First-principles data

Zr2RuGa8 (P4/mmm, no. 123); TM; N(E) within ~0.4 eV of EF 0.379 states/eV per atom
BaRhAl6 (P4/mmm, no. 123), neutral Ba-site vacancy (V_Ba), 32-atom cell; LDA; N(E) within ~0.4 eV of EF 0.427 states/eV per atom
Y6Ga2O (Fm-3m); r²SCAN+rVV10; N(E) within ~0.4 eV of EF 0.875 states/eV per atom
HfZr4MoN6 (P3m1, no. 156); LDA; N(E) within ~0.4 eV of EF 0.414 states/eV per atom
Ag5Al2 (P-1, no. 2); WC; N(E) within ~0.4 eV of EF 0.276 states/eV per atom
MgCu4Sn (F-43m, no. 216), substitutional Sb impurity at the Sn site (Sb_Sn), 1 in 4; PBEsol; N(E) within ~0.4 eV of EF 0.157 states/eV per atom
Ti2TaRu4Al (R3m, no. 160); HSE06; N(E) within ~0.4 eV of EF 0.052 states/eV per atom
NbWS3Se (P3m1); GFN1-xTB (tight binding) (remark: doubtful: it relaxed to a cell whose proportions differ from the given one's by over 8%); N(E) within ~0.4 eV of EF 0.540 states/eV per atom